First-principles data

| Compound | Method | Remark | Transition-state energy relative to the separately adsorbed reactants [eV] |
|---|---|---|---|
| the reaction Ti(NH)Br* + H* → Ti(NH)* + HBr* on N/Ti-terminated TiN(100) | RPBE//rev-vdW-DF2 | freeing the products takes more than this barrier; only an estimate, as no saddle converged; a reactant or product has no intact minimum | 2.62 |
| the reaction H2O* + I* → HI* + OH* on Mo(111) | optB88-vdW//rev-vdW-DF2 | the same calculation in rev-vdW-DF2 missed its lab check | 1.46 |